Q: What does GGA-PBEsol give for Ir10NbZr [C2/m]?
A: The volume is 15 A^3/atom.

Q: What does r²SCAN give for PtLaMgGe2 [I-4m2]?
A: The D(E) averaged from about 0.4 eV below to about 0.4 eV above EF is 0.248 states/eV per atom.